DFT results

RPBE on rescaled r2SCAN geometries run on WC (space group P-6m2), free-standing 1.33 nm diameter [0001] nanowire, 38 atoms per repeat, as W19C19 (remark: not checked against measurements; partly reconstructed from the ideal cut) finished: excess energy with respect to bulk at 0 K = 0.654 eV/atom, excess energy per unit nominal surface area at 0 K = 3.30 J/m^2
r²SCAN run on Ta (space group Im-3m), free-standing 0.66 nm thick (100) film, 4 atomic layers (remark: not checked against measurements) finished: excess energy with respect to bulk at 0 K = 0.988 eV/atom, excess energy per unit nominal surface area at 0 K = 2.89 J/m^2
GGA-PBEsol run on Co (space group Fm-3m, no. 225), freestanding (111) thin film (t = 0.8 nm), 4-layer slab (remark: not checked against measurements) finished: excess energy with respect to bulk at 0 K = 0.392 eV/atom, excess energy per unit nominal surface area at 0 K = 2.42 J/m^2
RPBE on rescaled r2SCAN geometries run on Cu (space group Fm-3m, no. 225), free-standing [100] NW (diameter 1.35 nm), 45-atom repeat unit (remark: not checked against measurements) finished: excess energy with respect to bulk at 0 K = 0.298 eV/atom, excess energy per unit nominal surface area at 0 K = 1.34 J/m^2
RPBE on rescaled r2SCAN geometries run on Mo (space group Im-3m), free-standing 1.71 nm diameter [110] nanowire, 65 atoms per repeat (remark: not checked against measurements) finished: excess energy with respect to bulk at 0 K = 0.660 eV/atom, excess energy per unit nominal surface area at 0 K = 2.84 J/m^2
RPBE on rescaled r2SCAN geometries run on TaP (space group I41md), free-standing 1.71 nm thick (001) film, 12 atomic layers, unlike faces with the top one Ta-terminated (remark: not checked against measurements) finished: excess energy with respect to bulk at 0 K = 0.265 eV/atom, excess energy per unit nominal surface area at 0 K = 2.27 J/m^2
PBEsol on rescaled r2SCAN geometries run on TiSi2 (titanium silicide) (space group Fddd, no. 70), freestanding (001) thin film (t = 0.43 nm), a < b < c, 2 atomic layers thick (remark: not checked against measurements) finished: excess energy with respect to bulk at 0 K = 0.844 eV/atom, excess energy per unit nominal surface area at 0 K = 2.08 J/m^2
r²SCAN run on NiSi (space group Pnma), free-standing 1.17 nm thick (010) film, 7 atomic layers (remark: not checked against measurements) finished: excess energy with respect to bulk at 0 K = 0.256 eV/atom, excess energy per unit nominal surface area at 0 K = 2.01 J/m^2
RPBE on rescaled r2SCAN geometries run on CoSi (cobalt silicide) (space group P2_13, no. 198), freestanding (100) thin film (t = 1.1 nm), 20 atomic layers thick, both Co/Si surface layers 1.32 Å above the subsurface Co/Si layer as cut (remark: not checked against measurements) finished: excess energy with respect to bulk at 0 K = 0.288 eV/atom, excess energy per unit nominal surface area at 0 K = 2.33 J/m^2
r²SCAN run on Rh (space group Fm-3m, no. 225), freestanding (100) thin film (t = 3.04 nm), 16-layer slab (remark: not checked against measurements) finished: excess energy with respect to bulk at 0 K = 0.147 eV/atom, excess energy per unit nominal surface area at 0 K = 2.60 J/m^2
PBEsol on rescaled r2SCAN geometries run on Al3Sc (space group Pm-3m), free-standing 4.95 nm thick (111) film, 21 atomic layers (remark: not checked against measurements) finished: excess energy with respect to bulk at 0 K = 0.059 eV/atom, excess energy per unit nominal surface area at 0 K = 1.39 J/m^2
RPBE on rescaled r2SCAN geometries run on NbSi2 (space group P6222), free-standing 0.84 nm diameter [2-1-10] nanowire, 18 atoms per repeat, as Nb6Si12 (remark: not checked against measurements; partly reconstructed from the ideal cut) finished: excess energy with respect to bulk at 0 K = 0.782 eV/atom, excess energy per unit nominal surface area at 0 K = 1.76 J/m^2